Simulation summary

amorphous SiO$_{2}$ surface with an OH density of 4.1 nm⁻², H2 adsorbed on a full inhibitor layer of benzotriazole (bound by benzotriazole + OH* → C6H4N3* + H2O; 2.1 per nm²), 1.45 nm² of surface per supercell by r2SCAN+rVV10 (remark: one patch of a glass that a learned potential made; the slab has a lower form) → minimum H(molecule)–O(surface) distance 2.86 Å, q$_{Bader}$ of the adsorbed molecule 0.00 e